- In5La (Immm): r2SCAN+rVV10 magnetization M 0.00 Bohr magnetons per atom